Computed values

Task: estimate the r2SCAN+rVV10 shifted to the HSE06 gap result for TlRuH2Cl8 in P-1.
Answer: zero-frequency electronic refractive index 2.10, clamped-ion dielectric permittivity ε(∞) 4.40, 589 nm refractive index 2.29, long-wavelength Δn 0.499, birefringence Δn at 589 nm 0.761 and absorption threshold for vertical transitions at α = 1 μm⁻¹ 2.42 eV

Task: estimate the r2SCAN+rVV10 shifted to the HSE06 gap result for CuGaCOCl4 in P-1.
Answer: zero-frequency electronic refractive index 1.73, clamped-ion dielectric permittivity ε(∞) 2.98, 589 nm refractive index 1.76, long-wavelength Δn 0.115, birefringence Δn at 589 nm 0.126 and Abbe no. 36

Q: What does r2SCAN shifted to the HSE06 gap give for Ba2Cd(OH)6 in P21/c?
A: The zero-frequency electronic refractive index is 1.72, the clamped-ion dielectric permittivity ε(∞) is 2.96, the 589 nm refractive index is 1.74, the long-wavelength Δn is 0.008, the birefringence Δn at 589 nm is 0.008 and the Abbe no. is 50.

Task: estimate the r2SCAN+rVV10 shifted to the HSE06 gap result for monoclinic Na3Pb2USe6 (sodium lead uranium selenide) in C2/m.
Answer: zero-frequency electronic refractive index 2.71, clamped-ion dielectric permittivity ε(∞) 7.37, 589 nm refractive index 3.10, long-wavelength Δn 0.268, birefringence Δn at 589 nm 0.465 and absorption threshold for vertical transitions at α = 1 μm⁻¹ 1.89 eV

Task: estimate the r2SCAN+rVV10 shifted to the HSE06 gap result for SrCaTe2 in P4/mmm.
Answer: zero-frequency electronic refractive index 2.38, clamped-ion dielectric permittivity ε(∞) 5.67, 589 nm refractive index 2.56, long-wavelength Δn 0.001, birefringence Δn at 589 nm 0.001 and absorption threshold for vertical transitions at α = 1 μm⁻¹ 3.19 eV

Q: What does r2SCAN shifted to the HSE06 gap give for triclinic AgCuCd$_{2}$F$_{8}$ in P$\bar{1}$, no. 2?
A: The zero-frequency electronic refractive index is 1.65, the clamped-ion dielectric permittivity ε(∞) is 2.71, the 589 nm refractive index is 1.68, the long-wavelength Δn is 0.156, the birefringence Δn at 589 nm is 0.181 and the Abbe no. is 25.

Q: What does r2SCAN+rVV10 shifted to the HSE06 gap give for orthorhombic CaAl$_{4}$Se$_{7}$ in Pmn2$_{1}$, no. 31?
A: The zero-frequency electronic refractive index is 2.28, the clamped-ion dielectric permittivity ε(∞) is 5.19, the 589 nm refractive index is 2.39, the long-wavelength Δn is 0.052, the birefringence Δn at 589 nm is 0.061 and the Abbe no. is 16.

Task: estimate the r2SCAN+U shifted to the HSE06 gap result for ZnVO3 in Cmcm.
Answer: zero-frequency electronic refractive index 1.89, clamped-ion dielectric permittivity ε(∞) 3.56, 589 nm refractive index 1.93, long-wavelength Δn 0.180, birefringence Δn at 589 nm 0.191 and Abbe no. 28